[DFT (r2SCAN)] defect chalcopyrite Al2HgSe4: elastic constant (C16) = 1.0 GPa